We ran LAK with a full core hole on r2SCAN geometries on an O atom (neighbours Zn at 1.87 Å (which has 4 O), In at 2.03 Å (4 O), In at 2.08 Å (5 O)) in amorphous InGaZnO4 with a low mass density of 5.53 g cm⁻³ (defect-free quenched configuration #6, spectral broadening 1 eV, measured ZnO peak used as the energy calibration standard) (remark: such values missed their lab check; a learned potential made the glass) and found that its peak energy of the O K-edge absorption (5th of 5 peaks) is 543.7 eV.